DFT results

| formula | symmetry | theory | remark | energy of mixing ΔE$_{mix}$ (reference states: TiPt$_6$Ga and TiPt$_6$Zn, both in space group P4/mmm) [meV atom⁻¹] |
|---|---|---|---|---|
| Ti$_2$Pt$_{12}$ZnGa | I4/mmm, No. 139 | MS-B86bl | doubtful: it includes the strain energy of another functional's geometry | -1.833 |